Calculated properties

compound & space group & system & method & remark & result \\
\hline
ordered Hg0.25Mg0.75S0.5Se0.5 & P3m1 & -2% biaxial strain in the (11-20) plane & DFT-r2SCAN & - & strain energy 4.802 meV/atom; average in-plane stress (σxx + σyy)/2 (tensile > 0) -1.455 GPa \\
MgZnO2 & P-4m2 & -1% biaxial strain in the (001) plane & PBE+D4 & - & strain energy 0.689 meV/atom; average in-plane stress (σxx + σyy)/2 (tensile > 0) -0.921 GPa \\
Zr2TiPdSi4 & Pm & -3.6% biaxial strain in the (001) plane & PET-MAD-S 1.6 (machine-learned potential) & - & strain energy 30.96 meV/atom; average in-plane stress (σxx + σyy)/2 (tensile > 0) -8.380 GPa \\
silicon dioxide & P6_222 & +3% shear strain between [11-20] and [1-100] & non-SCC DFTB (tight binding) & - & strain energy 2.033 meV/atom; shearing stress (τ) 1.674 GPa \\
BiIn2GaSe6 & R3 & +3.6% shear strain between [11-20] and [0001] & DFT-PBE & - & strain energy 1.682 meV/atom; shearing stress (τ) 0.553 GPa \\
AlBP2 & P3m1 & -1% biaxial strain in the (0001) plane & DFT-PBEsol & - & strain energy 2.415 meV/atom; average in-plane stress (σxx + σyy)/2 (tensile > 0) -2.443 GPa \\
MnFeNi2 & P4/mmm & -3% biaxial strain in the (001) plane, other dimensions held & MACE-MPA-0 (machine-learned potential) & - & strain energy 22.67 meV/atom; average in-plane stress (σxx + σyy)/2 (tensile > 0) -11.22 GPa \\
MnFe2Ni5 & C222 & +3% biaxial strain in the (001) plane & MEAM (force field) & - & strain energy 19.23 meV/atom; average in-plane stress (σxx + σyy)/2 (tensile > 0) 8.666 GPa \\
α-LiH2N & I-4 & -3% biaxial strain in the (110) plane & DFT-r2SCAN & - & strain energy 3.019 meV/atom; average in-plane stress (σxx + σyy)/2 (tensile > 0) -2.138 GPa \\
YSc2N3 & C2/m & +3% biaxial strain in the (100) plane & PET-OMat-S+D3(BJ) (machine-learned potential) & - & strain energy 27.56 meV/atom; average in-plane stress (σxx + σyy)/2 (tensile > 0) 11.48 GPa \\
SnPb2Si3Ge6 & P31m & -2.4% biaxial strain in the (0001) plane & DFT-PBEsol & doubtful & strain energy 13.21 meV/atom \\
Ba2SrPbO & P4/mmm & +2.4% biaxial strain in the (001) plane & PET-MAD-S 1.6 (machine-learned potential) & - & strain energy 8.068 meV/atom; average in-plane stress (σxx + σyy)/2 (tensile > 0) 1.715 GPa \\